{"compound": "CsTlSnF6", "space_group": "P3m1", "method": "r2SCAN", "remark": "doubtful: it includes the strain energy of another functional's geometry", "energy of formation [eV per atom]": -2.71}
{"compound": "Sc2InN3 (scandium indium nitride)", "space_group": "I4/mmm, No. 139", "method": "PET-OMat-S (machine-learned potential)", "energy of formation [eV per atom]": -1.19}
{"compound": "Na2PdC2", "space_group": "P-3m1", "method": "PET-MAD-S 1.6+D3(BJ) (machine-learned potential)", "energy of formation [eV per atom]": -0.04}
{"compound": "GeSc2SeTe3", "space_group": "Imm2", "method": "PET-MAD-S 1.6 (machine-learned potential)", "energy of formation [eV per atom]": -1.03}
{"compound": "SnPb2SeTe2", "space_group": "P-3m1, No. 164", "method": "PBEsol", "energy of formation [eV per atom]": -0.40}
{"compound": "Ni3Sb4 (nickel antimonide)", "space_group": "C2/m, No. 12", "method": "PBEsol", "energy of formation [eV per atom]": -0.19}
{"compound": "GeSb2Se2Te2", "space_group": "R3m, No. 160", "method": "LDA+SOC", "remark": "doubtful: it includes the strain energy of another functional's geometry", "energy of formation [eV per atom]": -0.15}
{"compound": "NbW3Se8", "space_group": "Pmm2", "method": "r2SCAN+rVV10", "energy of formation [eV per atom]": -0.70}